HSE06@PBE predicts that a sheet of InGaSe2 (+0.8% uniaxial strain along a shortest lattice vector) (remark: doubtful) has an ionization potential of 6.3 eV.

PBEsol predicts that a nanosheet of ordered WSe1.5S0.5 (under an in-plane biaxial strain of +2%) (remark: doubtful) has an ionization potential of 5.5 eV.

PBEsol gives a nanosheet of ordered In0.75Ga0.25S (under an in-plane biaxial strain of +0.5%) (remark: doubtful) an ionization potential of 6.4 eV.

revTPSS predicts that a nanosheet of Bi2Se3 has an ionization potential of 6.1 eV.